First-principles data

We ran HSE06 on rock-salt lead telluride and found that its computed direct gap Eg,dir is 1.085 eV. In the lab, it shows a smallest direct gap of 0.32 eV (rocksalt, 300 K, direct).

We ran PBE on the (001) surface of orthorhombic platinum silicide (11.8 Å film) and found that its density of electronic states g(E) within roughly 0.2 eV on either side of the Fermi level is 0.277 states/eV per atom.

When CdZnSnO4 [Imma] is calculated with optB88-vdW, the atomic volume is 13.3 Å³/atom.

When the (100) surface of In3PAs2 [Imm2] (6.4 Å film) is calculated with PBE (remark: doubtful: it includes the strain energy of another functional's geometry), the surface energy is 0.52 J/m2.

We ran PET-OMAD-S (machine-learned potential) on the (010) surface of W2MoGeSi5 [Cm] (9.1 Å film) and found that its surface energy is 2.09 J/m2.

When InGaP2 [R-3m] is calculated with r2SCAN, the unit-cell parameter a is 3.750 Å and the c lattice constant is 18.43 Å.

We ran PBE on a neutral S vacancy (site 1 of 4) in Hf3ZrS8 [P-3m1] (36-atom cell, from the pure elements) (remark: doubtful: it includes the strain energy of another functional's geometry) and found that its energy of formation is 3.79 eV.

When a neutral O vacancy in La2O2S [C2/m] (under +1.2% of biaxial strain in the (10-10) plane, 30-atom cell, from the pure elements) is calculated with MACE-MPA-0 (machine-learned potential), the energy of formation is 6.28 eV.

When Ti_Zr in HfSnZr2O6S2 [Fmm2] (1 in 4) is calculated with PBEsol, the unit-cell parameter a is 7.118 Å, the b is 7.489 Å, the c lattice constant is 12.88 Å, the average bond length at the dopant site (4 nearest neighbors) is 1.885 Å and the relative change in mean atomic volume is -1.018 %.

We ran r2SCAN on diiron silicide (Fe2Si) [Fmmm] and found that its total magnetic moment per atom is 1.09 μ_B/atom.

We ran PBE on Al2PAs [P-4m2] and found that its computed Eg is 1.48 eV.

When a 2D form of Sn4SeS7 is calculated with HSE06 (remark: doubtful: it includes the strain energy of another functional's geometry), the mixing energy relative to isostructural SnS2 and SnSe2 sheets is 2.848 meV/atom.